Simulation summary

Task: estimate the DFT-PBEsol result for S incorporated on the N sublattice in Ta<sub>4</sub>Al<sub>2</sub>CN (P-3m1, trigonal) (substitution level 1/4).
Answer: substitution energy 2.80 eV

Task: estimate the DFT-PBEsol result for Zn incorporated on the Ag sublattice (site 1 of 2) in Ag<sub>2</sub>HgBr<sub>2</sub>I<sub>2</sub> (C2, monoclinic) (substitution level 1/10).
Answer: calculated widest gap near the Fermi level 0.881 eV and calculated gap between filled and empty levels 0.000 eV

Task: estimate the WC result for a (100)-oriented surface of Pd<sub>5</sub>Au (Cmmm, orthorhombic) (film 7.8 angstroms in thickness).
Answer: density of states within about 0.2 eV of the Fermi level 1.895 states/eV per atom

Q: What does SevenNet-l3i5 (machine-learned potential) give for Ga incorporated on the Zn sublattice (next to 4 S) in Mg<sub>2</sub>Zn<sub>2</sub>S<sub>3</sub>Se (R3m, rhombohedral) (substitution level 1/8)?
A: The substitution energy is 0.60 eV.

Task: estimate the HSE12s result for the (110) surface of Zr4CoAg (P4/mmm) (6.8 Å film) (remark: doubtful).
Answer: work function 3.81 eV

Task: estimate the DFT-PBEsol result for a (11-20)-oriented surface of SrGaSiH (P3m1, trigonal) (film 6.2 angstroms in thickness).
Answer: calculated band gap 0.00 eV

Q: What does hybrid DFT (HSE06) give for Se substituting for O in KTaO3 (Pm-3m) (1 in 24) (remark: doubtful: it includes the strain energy of another functional's geometry)?
A: The substitution energy is 5.60 eV.

Q: What does PET-OMat-S (machine-learned potential) give for Ta<sub>3</sub>Mo<sub>3</sub>C<sub>4</sub> (P4mm, tetragonal)?
A: The shear modulus (Hill average) is 111.1 GPa, the Young's modulus (Hill average) is 293.2 GPa, the elastic constant C11 is 427.7 GPa, the elastic constant C12 is 208.0 GPa, the elastic constant C13 is 189.6 GPa and the elastic constant C33 is 416.6 GPa.

Task: estimate the hybrid DFT (HSE06) result for a (11-20) film of VTlF2 (about 10 Å thick (on the ordered crystal's own axes), with Al for the outermost Tl) (remark: doubtful).
Answer: density of states within about 0.2 eV of the Fermi level 0.119 states/eV per atom and spin polarisation near the Fermi level -4.25 %

Task: estimate the hybrid DFT (HSE06) result for a (010)-oriented surface of GdNbO<sub>4</sub> (P2/c, monoclinic) (film 10.9 angstroms in thickness).
Answer: net magnetic moment 1.17 μB/atom

Q: What does r²SCAN+D3(BJ) give for Nb at the Ta position (Nb_{Ta}) in Ta2WVS8 (P-6m2, #187) (1 in 6)?
A: The density of states within about 0.4 eV of the Fermi level is 0.303 states/eV per atom and the largest spin moment on one atom is 1.003 μB.

Q: What does r²SCAN+D4 give for a neutral vacant Ga site (site 1 of 2) in RaGa<sub>2</sub>SiSe<sub>6</sub> (P1, triclinic) (30-atom supercell, referenced to the pure elements) (remark: doubtful: it includes the strain energy of another functional's geometry)?
A: The formation energy is 3.67 eV.